r²SCAN gives the (001) surface of SrAgGa6 [P4/mmm] (ending in half a plane of Sr over Ga) a surface formation energy of 1.05 J/m2.
r²SCAN predicts that the (113) surface plane of monoclinic Mg2Pd4Ga3 [C2/m, no. 12] (top layer Mg2Pd4Ga3, then Mg2Pd4Ga3) has a direction-averaged surface stress (tensile positive) of 2.0 N/m.
r²SCAN predicts that the (100) surface of Heusler TmAu2In [Fm-3m] (ending in TmIn over 2 Au) has a work function φ of 3.59 eV.
r²SCAN predicts that the (001) surface of LiErO2 [I41/amd] (ending in O over LiEr) has a surface formation energy of 0.84 J/m2.